Calculated properties

Task: estimate the r2SCAN+DMFT at 600 K with J = 0.53 eV, paramagnetic result for perovskite SrCrO3 (j: 0.53, double counting: following, bands: r2scan, kelvin: 600).
Answer: calculated paramagnetic-phase band gap from dynamical mean-field theory 0.0 eV, max. long-lived local moment mz (DMFT, PM phase) 1.47 μB and largest DMFT instantaneous local moment m_inst along the spin quantisation axis 2.125 μB

Task: estimate the PBEsol+DMFT at 600 K with a fixed double counting, paramagnetic result for Sc2Co (space group I4/mcm).
Answer: calculated paramagnetic-phase band gap from dynamical mean-field theory 0.0 eV, correlation-induced mass enhancement calculated with DMFT 1.10, DMFT Sommerfeld coefficient per mole of formula units 9.4 mJ/(mol K²), largest DMFT instantaneous local moment m_inst along the spin quantisation axis 1.41 μB and max. long-lived local moment mz (DMFT, PM phase) 0.10 μB